First-principles data

We ran r2SCAN+rVV10 on the band of the rock of CH3 bonded to N (the 3rd highest in wavenumber of 4 such; one mode per cell) at the reacting site after the step SiMe3(NMe2) → SiMe3* + NMe2* on clean Cu(100) surface (A_cell = 1.0 nm²) (remark: not checked against measurements; the product may have lower forms) and found that its infrared intensity (per cell, field normal to the surface) is 0.0 km/mol.
When an O atom (bonded to 3 In and 1 Zn; 2.65 Å from the defect) at an O vacancy holding two H (charge 0; as two H on metals; the missing O was bonded to 3 In; nearest metals In at 2.1 Å, In at 2.2 Å, In at 2.2 Å, In at 3.0 Å and In at 3.4 Å) in a-InGaZnO (In:Ga:Zn = 4:1:1) is calculated with LAK on r2SCAN geometries (remark: such values missed their lab check; a learned potential made the glass), the quadrupole coupling C_Q of ¹⁷O is -1.31 MHz.
We ran DD-r2SCAN on a Pt substitutional on Sn in rutile O2Sn [P42/mnm, tetragonal] (energetically preferred configuration in each charge state) (remark: the supercell may bias an open shell's anisotropy; not checked against measurements) and found that its slope of the formation energy with tensile biaxial strain in the (001) plane (charge +1, Fermi level at the valence band top) is 120 meV/% and its slope of the formation energy with tensile strain under uniaxial stress along [100] (charge +1, Fermi level at the valence band top) is 24 meV/%.
We ran ωB97X-D3(BJ) on the gas-phase transition state for the protolysis WOF4 + (CH3)2NNH2 → WO(CH3N(CH3)NH)F3 + HF (singlet-state reaction) and found that its W-F distance (breaking bond) is 2.30 Å, its W-F Mayer bond order (breaking bond) is 0.29, its H-N distance (breaking bond) is 1.31 Å, its H-N Mayer bond order (breaking bond) is 0.39, its W-N distance (forming bond) is 2.10 Å and its W-N Mayer bond order (forming bond) is 1.23.
When a Cl atom (bonded to Al; accepting an H bond from N) of intact adsorbed AlMe2Cl on amorphous Si3N4 with 4.3 F and 4.3 NH per nm² (coverage 0.86 per nm²) is calculated with r2SCAN ΔSCF on r2SCAN+rVV10 geometries (remark: not checked against measurements; one small patch, and a learned potential made the glass; the surface is metastable, as it has a lower form), the core-level Cl 2p3/2 binding-energy shift (relative to Cl bonded to Al in gaseous AlMe2Cl) is -2.06 eV, the initial-state part of the Cl 2p3/2 shift (relative to Cl bonded to Al in gaseous AlMe2Cl) is -0.91 eV and the final-state (screening) part of the Cl 2p3/2 shift (relative to Cl bonded to Al in gaseous AlMe2Cl) is -1.15 eV.
We ran DD-PBE0 on HSE06 geometries on Fe on Ga's site next to In on Ga's site in β-Ga2O3 [C2/m] (charge 0, spin 5/2, on the Ga site with 6 O at a mean 2.00 Å and the Ga site with 6 O at a mean 2.00 Å, about C1 symmetry, nucleus: O with 3 Ga at 1.86 to 2.07 Å and 1 Fe at 2.10 Å, 2.1 Å from the atom with the most spin) and found that its isotropic ¹⁷O hyperfine coupling a is -9.47 MHz, its axial ¹⁷O hyperfine coupling b (A∥ = a + 2b) is -2.58 MHz, its quadrupole coupling eQVzz/h of ¹⁷O is -2.66 MHz and its net spin on the atom (in its Voronoi cell) is 0.072 electrons.
When Hf at the Σ3 (112)[1-10] symmetric tilt grain boundary in fcc Rh (one solute atom per 0.71 nm²) is calculated with r²SCAN (remark: not checked against measurements), the free-surface segregation energy from a substitutional site in bulk Rh (negative if bound) (solute at its most stable site on either fracture surface) is -0.31 eV.
We ran HSE06-D3(BJ)//r2SCAN+rVV10 on the reaction B2H6(g) → BH3* + BH3(g) (dissociative adsorption) at the two atoms of one dimer (bare Ge and bare Ge) on otherwise H-covered Ge(001)-2×1 under +1.5% in-plane strain (lateral cell area of 2.64 nm²) (remark: r2SCAN+rVV10 missed its lab check on barriers; a lower path may exist; no saddle was found) and found that its activation barrier (from the adsorbed state) is 1.41 eV and its overall barrier (largest rise from any state to a later one, desorption included) is 1.41 eV.
We ran LAK on r2SCAN geometries on an O atom (bonded to 2 In and 1 Ga; 2.64 Å from the defect) at an O vacancy holding one H (charge +1; as H on metal; the missing O was bonded to 1 In and 2 Ga; nearest metals Ga at 1.8 Å, In at 2.3 Å, Zn at 2.8 Å, Zn at 2.8 Å and Zn at 3.1 Å) in a-InGaZnO (In:Ga:Zn = 1:2:1) (remark: such values missed their lab check; a learned potential made the glass) and found that its quadrupole coupling C_Q of ¹⁷O is 5.81 MHz.
We ran r2SCAN + one-dimensional multiphonon theory with HSE06 coupling on Ag on C's site in C [Fd-3m] (net spin 1 μB at charge +2 and 2 μB at charge +1) (remark: the spin is unsure; the carrier changes its orbital on the way; from an extrapolated curve; such values missed their lab check badly, and real capture can be far faster) and found that its direct multiphonon capture cross-section at 300 K (hole capture at charge +1) is 1.6e-18 cm².
We ran PBEsol on HSE06 geometries on a Mo substitutional on Al in AlN (charge 0, spin 1/2, about Cs symmetry, nucleus: Mo with 5 N at 1.98 to 2.63 Å, part of the defect and with the most spin) (remark: the ground state is unsure) and found that its net spin on the atom (in its Voronoi cell) is 0.732 electrons.
When the reaction HfCpCl* → Hf(Cp)* + Cl* on Hf/N-terminated HfN(100) is calculated with harmonic transition-state theory on RPBE//rev-vdW-DF2, the log10 of the forward rate constant in s⁻¹ (200 °C) is 4.3, the log10 of the forward rate constant in s⁻¹ (300 °C) is 5.8, the log10 of the forward rate constant in s⁻¹ (400 °C) is 6.9 and the log10 of the backward rate constant in s⁻¹ (300 °C, per site at unit coverages) is 6.7.
When the reactant complex of the gas-phase ligand exchange WOF4 + Al(N(CH3)2)3 → WO(N(CH3)2)F3 + Al(N(CH3)2)2F (calculated as a singlet) is calculated with PBE0-D3(BJ)//ωB97X-D3(BJ) (remark: not checked against measurements), the enthalpy at 298 K relative to the separated reactants is -132.2 kJ/mol.
When Al(CH3)I2 adsorbed on Al/Cu-terminated θ-CuAl2(101) is calculated with detailed balance with unit sticking on optB88-vdW//rev-vdW-DF2 (remark: the same calculation in rev-vdW-DF2 missed its lab check on binding energies; some starts fell apart, so it may be short-lived), the log10 of the desorption rate constant in s⁻¹ (200 °C) is -0.1, the log10 of the desorption rate constant in s⁻¹ (300 °C) is 2.9 and the log10 of the desorption rate constant in s⁻¹ (400 °C) is 5.0.
We ran transition-state theory with Eckart tunneling on CCSD(T)//ωB97X-D3(BJ) on the Nb(CH2)(CH3)2Cl2 + OH abstraction channel of the gas-phase O + Nb(CH3)3Cl2 reaction (remark: not checked against measurements; the pair may be trapped as a complex; its basis overbinds saddles with such heavy atoms, so the barrier is probably too low) and found that its log10 of the rate constant in cm³ molecule⁻¹ s⁻¹ (100 °C, high-pressure limit) is -14.5, its log10 of the rate constant in cm³ molecule⁻¹ s⁻¹ (200 °C, high-pressure limit) is -13.8, its log10 of the rate constant in cm³ molecule⁻¹ s⁻¹ (300 °C, high-pressure limit) is -13.3 and its log10 of the rate constant in cm³ molecule⁻¹ s⁻¹ (400 °C, high-pressure limit) is -12.9.
We ran r²SCAN on an O monovacancy next to a La substitutional on Zr in HfO4Zr [Pc, monoclinic] (ferroelectric orthorhombic phase with alternating (001) planes of Hf and Zr, q = +1, at the O site neighboring 2 Zr at 2.04–2.16 Å and 1 Hf at 2.13 Å) and found that its Bader charge of Zr (one atom 3.0 Å from the defect's centre) is 2.63 e, its Bader charge of Hf (one atom 3.0 Å from the defect's centre) is 2.59 e, its Bader charge of O (one atom 3.1 Å from the defect's centre) is -1.37 e, its Bader charge of O (one atom 3.2 Å from the defect's centre) is -1.35 e, its Bader charge of O (one atom 3.3 Å from the defect's centre) is -1.32 e and its Bader charge of O (one atom 3.4 Å from the defect's centre) is -1.33 e.